DFT results

Formula  Case  Functional  Remark  Transition-state energy, ETS, with the bare neutral site and H2 in the gas phase as the energy zero [eV]
an O vacancy near the interface of Al2SiO5 on GaN(0001)  1.1 Å into the amorphous Al2SiO5 from interface 2, the N face, (000-1), of GaN against Al2SiO5, total charge 0, reaction: among the atoms of the O vacancy + H2, a step that breaks Al-Si and H-H and forms Al-H, Al-H, Al-H, O-Si and Si-H  RPBE  one path at one site in one model; a more direct path may be much lower; not checked against measurements  2.22